DFT results

According to r²SCAN, tetragonal VPd₂Cu (I4/mmm, no. 139) has a shear modulus of 79 GPa and a Young's modulus of 205 GPa.
According to r²SCAN, orthorhombic Mg₂MnGa₃ (Cmcm, no. 63) has a volume of 16.9 Å³/atom.
At the r²SCAN level, the (110) face of orthorhombic MgZnTeSe (Pca2₁, no. 29) shows a surface energy of 0.37 J/m2.
At the r²SCAN level, the (231) face of orthorhombic Sc₂AlB₆ (Pbam, no. 55) shows a surface energy of 2.33 J/m2.
According to r²SCAN, rhombohedral Ti₃N₂ (R3̄c, no. 167) has a resistivity at 300 K of a square wire 8 nm wide in r2SCAN, with any correction for spin-orbit coupling of 49.0 μΩ cm, a Drude lifetime of the electrons at 300 K in r2SCAN, with any correction for spin-orbit coupling of 12.7 fs, a phonon-limited resistivity at 77 K by Ziman's formula in r2SCAN, with any correction for spin-orbit coupling of 2.91 μΩ cm, a plasma energy in r2SCAN, with any correction for spin-orbit coupling of 2.93 eV, a rise of the phonon-limited resistivity with temperature at 300 K in r2SCAN, with any correction for spin-orbit coupling of 0.442 % per K and a ratio of the highest to the lowest resistivity by direction of 1.47.
At the r²SCAN level, orthorhombic Cu₂ZnSiS₄ (Pmn2₁, no. 31) shows a lattice thermal conductivity in its best direction at 300 K by the Boltzmann equation in r2SCAN of 8.64 W/(m K).
At the r²SCAN level, the (102̄) face of monoclinic KNb₃O₈ (P2₁/c, no. 14) shows a surface energy of 0.61 J/m2.
At the HSE level, monoclinic Nd₂(SO₄)₃ (C2/c, no. 15) (remark: 4f levels left out) shows a calculated least direct gap of 7.31 eV.
At the r²SCAN level, orthorhombic La₃SiN₄F (Pnma, no. 62) shows a shear modulus of 65 GPa and a Young's modulus of 169 GPa.
According to r²SCAN, Zr2Co6C (Fm-3m) has an energy of formation of -0.15 eV/atom.
According to HSE, tetragonal Zn₂SiS₄ (I4̄, no. 82) has a calculated band gap of 3.80 eV.
According to Boltzmann equation in r²SCAN+rVV10, tetragonal Ga₂SiTe (I4̄2d, no. 122) has a share of the lattice thermal conductivity that is tunnelling between modes at 300 K by the Boltzmann equation in r2SCAN of 1.00 %, a ratio of the best direction's lattice thermal conductivity to the worst's at 300 K by the Boltzmann equation in r2SCAN of 1.15, a lattice thermal conductivity in its worst direction at 300 K by the Boltzmann equation in r2SCAN of 11.13 W/(m K), a mean width of the phonons, as a share of their frequency, at 300 K by the Boltzmann equation in r2SCAN of 0.60 % and a mean lattice thermal conductivity in r2SCAN with dispersion forces at 300 K of 12.2 W/(m K).
According to phonons alone in r²SCAN, at 300 K, cubic K₃Pt₄Cd₄ (I4̄3m, no. 217) has a mean free path of electrons at 300 K in r2SCAN of 8.2 nm.
At the r²SCAN+rVV10 level, the (115) face of tetragonal HfPd₁₅Sn₄ (P4/mmm, no. 123) shows a work function of 4.77 eV.
At the r²SCAN level, ZnGa3ON3 (Pmn21) shows a static permittivity of 9.8.
According to HSE, tetragonal Ba₃In₂O₆ (I4/mmm, no. 139) has a calculated least direct gap of 2.84 eV.
According to HSE06, of the electrons alone, at long wavelengths, monoclinic Li₂ZnGeO₄ (Pc, no. 7) has a birefringence of 0.026 and a refractive index of 1.717.
According to HSE06 with spin-orbit coupling where it matters, at 300 K, B20 RuGe (P213) has a density-of-states mass of the electrons in HSE06 of 9.46 mₑ.
At the r²SCAN+DMFT at 600 K with a fixed double counting level, orthorhombic TmMnGe (Pnma, no. 62) (remark: 4f levels left out) shows a daylight transmittance of a metal's 10 nm film by DMFT of 32 %, a paramagnet's gap in DMFT's optics of 0.0 eV, a weight of the conductivity under 0.5 eV by DMFT, as a share of the bands' of 94 %, an absorption coefficient at 5000 nm by DMFT of 19.7 per μm, a reflectance at 5000 nm by DMFT of 78 % and a solar absorptance of a flat surface by DMFT of 52.8 %.
At the r²SCAN level, monoclinic Ba₂SrWO₆ (C2/m, no. 12) shows a calculated least direct gap of 3.46 eV.
According to r²SCAN, orthorhombic HfPd (Cmcm, no. 63) has a bulk modulus of 160 GPa.
According to r²SCAN, defect chalcopyrite ZnIn₂Te₄ has a volume of 34.4 Å³/atom.
According to Boltzmann equation in r²SCAN+rVV10, with Mg's mass set to 9, tetragonal ordered Mg₀.₅Zn₀.₅Te (P4̄m2, no. 115) (temperature: 300, mass of: Mg, mass: 9.0) has a mean lattice thermal conductivity at 300 K by the Boltzmann equation in r2SCAN, with one element's mass changed of 11.17 W/(m K), a lattice thermal conductivity in its best direction at 300 K by the Boltzmann equation in r2SCAN, with one element's mass changed of 11.68 W/(m K), a lattice thermal conductivity in its worst direction at 300 K by the Boltzmann equation in r2SCAN, with one element's mass changed of 10.15 W/(m K), a ratio of the best direction's lattice thermal conductivity to the worst's at 300 K by the Boltzmann equation in r2SCAN, with one element's mass changed of 1.15, a mean lattice thermal conductivity with one isotope of each element at 300 K by the Boltzmann equation in r2SCAN, with one element's mass changed of 11.60 W/(m K) and a mean width of the phonons, as a share of their frequency, at 300 K by the Boltzmann equation in r2SCAN, with one element's mass changed of 0.98 %.
At the r²SCAN level, cubic Pu₆Tl₂C (Fm3̄m, no. 225) shows a density of 13.76 g/cm³, an energy above competing phases of -72 meV/atom, a cohesive energy of 3.83 eV/atom and a states at Fermi level of 0.77 per eV per atom.